Simulation summary

[GGA-PBE] GaAlAs2 (C222), neutral Cu interstitial, 24-atom cell, from the pure elements: formation energy E_f = 1.68 eV
[SevenNet-0 (machine-learned potential)] Ba2Zr2N3F3 (#115), neutral F vacancy (V_F) (4-fold site), 30-atom simulation cell, with respect to the elemental phases: formation energy E_f = 5.55 eV
[optB88-vdW] Zr3TiO8 (#121), neutral Zr self-interstitial (Zr_i), 24-atom simulation cell, with respect to the elemental phases (remark: doubtful: it includes the strain energy of another functional's geometry): formation energy E_f = 2.43 eV
[PBE+D3(BJ)] Pt2Te3 (C2/m), neutral Pt interstitial, 30-atom cell, Pt-rich: formation energy E_f = 0.91 eV
[r²SCAN] alpha-Na2MgPb, neutral Pb self-interstitial (Pb_i), 32-atom simulation cell, with respect to the elemental phases: formation energy E_f = 0.91 eV
[r²SCAN] HfZr2CN2 (#156), neutral Hf-on-Zr antisite defect (Hf_Zr) (next to 3 C and 3 N), 24-atom simulation cell, with respect to the elemental phases: formation energy E_f = -0.11 eV
[MS2] willemite-II silicon nitride, neutral Si vacancy (V_Si), 28-atom simulation cell, Si-rich chemical potentials (remark: doubtful: it includes the strain energy of another functional's geometry): formation energy E_f = 9.71 eV
[MACE-MPA-0+D3(BJ) (machine-learned potential)] In2GaAl3N6 (#8), neutral Al vacancy (V_Al) (site 1 of 3), 36-atom simulation cell, with respect to the elemental phases: formation energy E_f = 8.99 eV
[PET-OMat-S (machine-learned potential)] cassiterite (tin dioxide), neutral O vacancy (V_O), 24-atom simulation cell, Sn-rich chemical potentials: formation energy E_f = 1.50 eV
[PET-MAD-S 1.6 (machine-learned potential)] TaW2SnSe3S5 (P3m1), neutral Se vacancy (next to 3 Ta), 48-atom cell, from the pure elements (remark: doubtful: it includes the strain energy of another functional's geometry): formation energy E_f = 2.78 eV
[GGA-PBEsol] Fe6PtPd (P4/mmm), neutral Pd-on-Fe antisite (site 2 of 2), 32-atom cell, from the pure elements: formation energy E_f = -0.24 eV
[GGA-PBEsol] AuLiZn2 (#225), neutral Au-on-Zn antisite defect (Au_Zn), 32-atom simulation cell, with respect to the elemental phases: formation energy E_f = 0.13 eV
[rSCAN] HfWN (#157), neutral Hf self-interstitial (Hf_i), 27-atom simulation cell, with respect to the elemental phases (remark: doubtful: it includes the strain energy of another functional's geometry): formation energy E_f = 8.27 eV
[GGA-PBE] Li2FeCl4 (Cmmm), neutral Fe-on-Li antisite, 28-atom cell, from the pure elements (remark: doubtful: it includes the strain energy of another functional's geometry): formation energy E_f = 3.38 eV
[SevenNet-0 (machine-learned potential)] GeSi2N4 (I-42d), neutral Si-on-Ge antisite, 28-atom cell, from the pure elements: formation energy E_f = -2.23 eV
[GGA-PBEsol] Nb6CN2 (#164), neutral N vacancy (V_N), 36-atom simulation cell, with respect to the elemental phases: formation energy E_f = 3.68 eV
[GGA-PBE] HfZrH4 (#74), neutral O interstitial (O_i), 24-atom simulation cell, with respect to the elemental phases (remark: doubtful: it includes the strain energy of another functional's geometry): formation energy E_f = -2.95 eV
[SCAN] InAlAsSb (P3m1), neutral In vacancy, 36-atom cell, from the pure elements (remark: doubtful: it includes the strain energy of another functional's geometry): formation energy E_f = 3.51 eV
[PET-MAD-S 1.6 (machine-learned potential)] TiTaSi4 (#38), neutral Si vacancy (V_Si) (site 2 of 4), 30-atom simulation cell, with respect to the elemental phases: formation energy E_f = 0.00 eV
[PET-OMat-S (machine-learned potential)] pyrargyrite silver thioantimonite, neutral Sb vacancy (V_Sb), 28-atom simulation cell, with respect to the elemental phases: formation energy E_f = 2.87 eV
[MACE-MPA-0 (machine-learned potential)] Hf3ZrC2N2 (#25), neutral Hf vacancy (V_Hf) (site 2 of 3), 32-atom simulation cell, with respect to the elemental phases: formation energy E_f = 5.05 eV
[SevenNet-0+D3(BJ) (machine-learned potential)] La2Si3O9 (P63/m), neutral O vacancy (2-fold site), 28-atom cell, from the pure elements: formation energy E_f = 5.45 eV
[GGA-PBE] GeSi3C3Sn (#160), neutral H interstitial (H_i), 32-atom simulation cell, with respect to the elemental phases (remark: doubtful: it includes the strain energy of another functional's geometry): formation energy E_f = 0.51 eV
[r²SCAN+rVV10] tungsten(VI) oxide (#129), neutral Cu interstitial (Cu_i), 32-atom simulation cell, O-rich chemical potentials: formation energy E_f = 1.25 eV
[PBE+D3(BJ)] antimony sulfobromide (#62), neutral S-on-Br antisite defect (S_Br), 24-atom simulation cell, with respect to the elemental phases: formation energy E_f = 1.89 eV
[DFT-LDA] SnSi3O8 (Immm), neutral Si vacancy (site 1 of 2), 36-atom cell, from the pure elements (remark: doubtful: it includes the strain energy of another functional's geometry): formation energy E_f = 14.43 eV
[revTPSS] Ga5P2As3 (#8), neutral As vacancy (V_As) (site 1 of 2), 30-atom simulation cell, with respect to the elemental phases (remark: doubtful: it includes the strain energy of another functional's geometry): formation energy E_f = 3.26 eV
[GGA-PBE] Cu3Al4 (#12), neutral B interstitial (B_i), 35-atom simulation cell, Al-rich chemical potentials: formation energy E_f = 0.76 eV
[WC] hexagonal-diamond germanium (#194), neutral Cu interstitial (Cu_i), 48-atom simulation cell, with respect to the elemental phases (remark: doubtful: it includes the strain energy of another functional's geometry): formation energy E_f = 1.61 eV
[optB86b-vdW] PbB2SnO6 (#148), neutral B vacancy (V_B), 40-atom simulation cell, with respect to the elemental phases (remark: doubtful: it includes the strain energy of another functional's geometry): formation energy E_f = 9.80 eV
[DFT-LDA] Li4PbSe2I2 (#123), neutral Pb-on-I antisite defect (Pb_I) (4-fold site), 36-atom simulation cell, with respect to the elemental phases: formation energy E_f = 2.79 eV
[PBE+D3(BJ)] Hf3SnS8 (#164), neutral Hf vacancy (V_Hf) (site 2 of 2), 36-atom simulation cell, with respect to the elemental phases: formation energy E_f = 9.41 eV